With DFT (r2SCAN), we obtain for SrSn4Te6 (#1) a band gap Eg neglecting spin-orbit coupling (r2SCAN) of 0.25 eV.
Calculations on KLiSO4 (P31c) with DFT (r2SCAN) yield a band gap Eg neglecting spin-orbit coupling (r2SCAN) of 6.11 eV.
Calculations on Ba3PdAl10O20 (#12) with DFT (r2SCAN) yield a band gap Eg neglecting spin-orbit coupling (r2SCAN) of 2.54 eV.
With DFT (r2SCAN), we obtain for RaSr2Po3 (#164) a band gap Eg neglecting spin-orbit coupling (r2SCAN) of 1.91 eV.
Calculations on RbCdInBr6 (P312) with DFT (r2SCAN) yield a band gap Eg neglecting spin-orbit coupling (r2SCAN) of 3.27 eV.
With DFT (r2SCAN), we obtain for Cs3VO3Se (P21/m) a band gap Eg neglecting spin-orbit coupling (r2SCAN) of 3.15 eV.
Calculations on LiPbSbS3 (#11) with DFT (r2SCAN) yield a band gap Eg neglecting spin-orbit coupling (r2SCAN) of 1.12 eV.
With DFT (r2SCAN), we obtain for Sr3SbP (#14) a band gap Eg neglecting spin-orbit coupling (r2SCAN) of 1.11 eV.
With DFT (r2SCAN), we obtain for BaAlGeH (#156) a band gap Eg neglecting spin-orbit coupling (r2SCAN) of 1.02 eV.
With DFT (r2SCAN), we obtain for KSrBe2(BO3)2F (#176) a band gap Eg neglecting spin-orbit coupling (r2SCAN) of 5.52 eV.
Calculations on GaI2Cl (#2) with DFT (r2SCAN) yield a band gap Eg neglecting spin-orbit coupling (r2SCAN) of 2.53 eV.
Calculations on Cu4ZrS4 (#121) with DFT (r2SCAN) yield a band gap Eg neglecting spin-orbit coupling (r2SCAN) of 1.92 eV.